| compound | space group | system | theory | result |
|---|---|---|---|---|
| Ag6Al | R-3 | (11-20) surface, 7.6 Å film | DFT-r2SCAN | mean distance to the nearest neighbour 2.755 Å; distance between the film's outermost nuclei 6.603 Å; shortest distance between two atoms 2.722 Å |
| MnCo4Pd | P2/m | (110) surface, 6.6 Å film | DFT-PBEsol | mean distance to the nearest neighbour 2.384 Å; distance between the film's outermost nuclei 5.442 Å; shortest distance between two atoms 2.289 Å |
| Ag2Mg4Sr | P4_2/mnm | (001) facet, 9.1 Å thick layer | DFT-r2SCAN | mean distance to the nearest neighbour 2.861 Å; distance between the film's outermost nuclei 6.736 Å; shortest distance between two atoms 2.768 Å |
| Cu4Sn2Sr | I4/mcm | (101) facet, 11.2 Å thick layer | DFT-r2SCAN | mean distance to the nearest neighbour 2.604 Å; distance between the film's outermost nuclei 10.12 Å; shortest distance between two atoms 2.400 Å |
| WSnS4 | C2/m | sheet, 4 layers | r2SCAN+D3(BJ) | mean distance to the nearest neighbour 2.440 Å; height between the outermost atoms 21.00 Å; mean spacing of the layers 5.971 Å |
| S3Zr2 | R-3 | (11-20) facet, 6.1 Å thick layer | DFT-r2SCAN | mean distance to the nearest neighbour 2.485 Å; distance between the film's outermost nuclei 4.576 Å; shortest distance between two atoms 2.446 Å |
| AsGa5P2Sb2 | Imm2 | (100) facet, 8.1 Å thick layer | DFT-HSE06 | mean distance to the nearest neighbour 2.433 Å; distance between the film's outermost nuclei 7.354 Å; shortest distance between two atoms 2.334 Å |
| InGaP2 | Pmc21 | (010) surface, 13.9 Å film | DFT-HSE06 | mean distance to the nearest neighbour 2.416 Å; distance between the film's outermost nuclei 11.92 Å; shortest distance between two atoms 2.385 Å |
| Gd2Pd2In | P4/mbm | (100) surface, 3.8 Å film | DFT-PBEsol | mean distance to the nearest neighbour 2.706 Å; distance between the film's outermost nuclei 2.627 Å; shortest distance between two atoms 2.692 Å |
| Al6Cu3Ir | - | slab model of the (11-20) surface, thickness ~8 Å, Ga replacing the outermost Al atoms | DFT-PBEsol | mean distance to the nearest neighbour 2.452 Å; height between the outermost atoms 6.538 Å; distance from a replaced site to the nearest atom of the rest of the film 2.445 Å |
| CGaHf2 | P6_3/mmc | (11-20) facet, 4.9 Å thick layer | DFT-r2SCAN | mean distance to the nearest neighbour 2.298 Å; distance between the film's outermost nuclei 3.136 Å; shortest distance between two atoms 2.137 Å |
| ordered Mg0.5Hg0.5O | C2/c | (001) facet, 8.0 Å thick layer | DFT-HSE06 | mean distance to the nearest neighbour 1.998 Å; distance between the film's outermost nuclei 5.891 Å; shortest distance between two atoms 1.981 Å |
| As2Se3 | P-3m1 | sheet, 1 layer | HSE06+D3 | mean distance to the nearest neighbour 2.632 Å; height between the outermost atoms 6.382 Å; lattice constant a 3.739 Å |
| AlCoCu5 | R3m | (11-20) facet, 5.1 Å thick layer | DFT-r2SCAN | mean distance to the nearest neighbour 2.424 Å; distance between the film's outermost nuclei 4.251 Å; shortest distance between two atoms 2.297 Å |
| Ag6MgPd2 | C2/m | (100) facet, 11.5 Å thick layer | DFT-r2SCAN | mean distance to the nearest neighbour 2.803 Å; distance between the film's outermost nuclei 10.75 Å; shortest distance between two atoms 2.773 Å |
| InLaRh | P-62m | (10-10) facet, 13.1 Å thick layer | DFT-r2SCAN | mean distance to the nearest neighbour 2.857 Å; distance between the film's outermost nuclei 11.71 Å; shortest distance between two atoms 2.744 Å |
| Ir3Rh | I4/mmm | (100) facet, 9.5 Å thick layer | DFT-r2SCAN | mean distance to the nearest neighbour 2.642 Å; distance between the film's outermost nuclei 7.539 Å; shortest distance between two atoms 2.611 Å |
| Be2Se5Zn3 | R3m | (11-20) facet, 5.8 Å thick layer | DFT-HSE06 | mean distance to the nearest neighbour 2.294 Å; distance between the film's outermost nuclei 4.389 Å; shortest distance between two atoms 2.151 Å |
| KAgF6 | R-3m | (11-20) surface, 3.8 Å film | DFT-HSE06 | mean distance to the nearest neighbour 2.002 Å; distance between the film's outermost nuclei 2.608 Å; shortest distance between two atoms 1.882 Å |
| CoInNiSb | P2_1 | (001) facet, 15.3 Å thick layer | DFT-r2SCAN | mean distance to the nearest neighbour 2.506 Å; distance between the film's outermost nuclei 14.95 Å; shortest distance between two atoms 2.437 Å |
| AgBGeO4 | I-4 | (100) surface, 4.9 Å film | DFT-r2SCAN | mean distance to the nearest neighbour 1.630 Å; distance between the film's outermost nuclei 3.699 Å; shortest distance between two atoms 1.436 Å |
| TeZn | - | (110) facet, 8.6 Å thick layer | DFT-r2SCAN | mean distance to the nearest neighbour 2.598 Å; distance between the film's outermost nuclei 6.908 Å; shortest distance between two atoms 2.589 Å |
| rock salt NpS | - | (001) facet, 13.5 Å thick layer | DFT-PBEsol | mean distance to the nearest neighbour 2.670 Å; distance between the film's outermost nuclei 11.17 Å; shortest distance between two atoms 2.612 Å |
| ZrTi5 | P-62m | (10-10) surface, 17.7 Å film | DFT-r2SCAN | mean distance to the nearest neighbour 2.873 Å; distance between the film's outermost nuclei 16.28 Å; shortest distance between two atoms 2.810 Å |
| CFeLaN | P4/nmm | (100) facet, 7.2 Å thick layer | DFT-r2SCAN | mean distance to the nearest neighbour 1.821 Å; distance between the film's outermost nuclei 5.630 Å; shortest distance between two atoms 1.351 Å |
| CdHg4Se2Te3 | I-4m2 | (100) facet, 6.8 Å thick layer | DFT-r2SCAN | mean distance to the nearest neighbour 2.708 Å; distance between the film's outermost nuclei 5.129 Å; shortest distance between two atoms 2.631 Å |
| ordered LaGa0.5Al2.5 | Amm2 | (010) facet, 16.5 Å thick layer | DFT-r2SCAN | mean distance to the nearest neighbour 2.841 Å; distance between the film's outermost nuclei 16.03 Å; shortest distance between two atoms 2.705 Å |
| Al2GeMn | Cmcm | (001) facet, 7.9 Å thick layer | DFT-PBEsol | mean distance to the nearest neighbour 2.456 Å; distance between the film's outermost nuclei 6.416 Å; shortest distance between two atoms 2.389 Å |
| Co2GaY2 | Cmmm | (100) facet, 5.6 Å thick layer | DFT-PBEsol | mean distance to the nearest neighbour 2.476 Å; distance between the film's outermost nuclei 3.634 Å; shortest distance between two atoms 2.260 Å |
| GaIn3P2Sb2 | R3m | (11-20) facet, 4.3 Å thick layer | DFT-r2SCAN | mean distance to the nearest neighbour 2.536 Å; distance between the film's outermost nuclei 3.229 Å; shortest distance between two atoms 2.318 Å |
| CrMoV2 | Fm-3m | (110) facet, 6.3 Å thick layer | DFT-r2SCAN | mean distance to the nearest neighbour 2.536 Å; distance between the film's outermost nuclei 4.268 Å; shortest distance between two atoms 2.518 Å |
| Pt5AgZn6 | Cmmm | (010) surface, 12.0 Å film | DFT-r2SCAN | mean distance to the nearest neighbour 2.640 Å; distance between the film's outermost nuclei 10.40 Å; shortest distance between two atoms 2.580 Å |